Within r2SCAN meta-GGA, In2Al4P3Sb3 [P3m1] (remark: without LO-TO splitting) is found to have a highest zone-center phonon of 443 cm⁻¹.